DFT results

At the r2SCAN+rVV10 level, substitutional silver on the indium site (AgIn) in cubic indium phosphide [F-43m] shows a d_NN(Ag–P) at q = -1 of 2.46 Å, a Δr(Ag) from the lattice site, q = -1 of 0.03 Å, a d_NN(Ag–P) at q = -2 of 2.44 Å and a Δr(Ag) from the lattice site, q = -2 of 0.01 Å.